SiPN3 (space group P21) was studied in r²SCAN+rVV10 (remark: without LO-TO splitting), where its highest zone-center phonon frequency equals 1329 cm-1.